First-principles data

[hybrid DFT (HSE06)] GaHfRh4Zn2 (P4/mmm), neutral Hf-site vacancy, 32-atom supercell, elemental reference states (remark: doubtful: it includes the strain energy of another functional's geometry): E_f = 5.5 eV
[rVV10] HfPtSe2Te2 (P-3m1), neutral Se antisite on the Te site, 24-atom supercell, elemental reference states: E_f = -0.8 eV
[SevenNet-l3i5 (machine-learned potential)] ordered HfS1.5Se0.5, neutral Se-site vacancy (site 2 of 2) in a sheet, 36-atom supercell, elemental reference states: E_f = 1.9 eV
[DFT-PBEsol] AcMgO6Re (P312), neutral Re self-interstitial, 27-atom supercell, elemental reference states: E_f = 1.8 eV
[DFT-PBEsol] Sb2TaTi5 (P-4m2), neutral Sb-site vacancy, 32-atom supercell, elemental reference states: E_f = 4.5 eV
[DFT-PBEsol] ScNi4Au (F-43m), neutral Ni vacancy, 24-atom cell, from the pure elements: E_f = 1.5 eV
[TM] C5Nb2Ti2W (R3m), neutral Ti-site vacancy (site 2 of 2), 40-atom supercell, elemental reference states (remark: doubtful: it includes the strain energy of another functional's geometry): E_f = 7.1 eV
[hybrid DFT (HSE06)] ordered ZnS0.5Se0.375Te0.125 (Pmm2), neutral Zn-site vacancy (site 5 of 5), 32-atom supercell, elemental reference states (remark: doubtful: it includes the strain energy of another functional's geometry): E_f = 4.6 eV
[DFT-PBEsol] Ba2CuGe3 (Fmmm), neutral Cu-on-Ge antisite (site 1 of 2), 24-atom cell, from the pure elements: E_f = 1.5 eV
[DFT (r2SCAN)] CuMg2O6Te (P1), neutral O-site vacancy (site 6 of 6), 30-atom supercell, elemental reference states: E_f = 3.5 eV
[PET-MAD-S 1.6 (machine-learned potential)] Ta4WC2N3 (Cm), neutral Ta vacancy (next to 3 C and 3 N), 30-atom cell, from the pure elements: E_f = 4.0 eV
[DFT (r2SCAN)] Pb2Cd2SSe3 (P1), neutral Se vacancy (site 1 of 3), 32-atom cell, from the pure elements: E_f = 2.7 eV